Calculated properties

PET-OMAD-S (machine-learned potential) predicts that rhombohedral In6AlAs7 in R3m, no. 160 has a G_VRH of 25.73 GPa, an aggregate Young's modulus Y (VRH) of 66.76 GPa, an elastic stiffness c11 of 95.27 GPa, an elastic stiffness c12 of 37.51 GPa, an elastic stiffness c13 of 31.76 GPa and an elastic stiffness c33 of 101.9 GPa.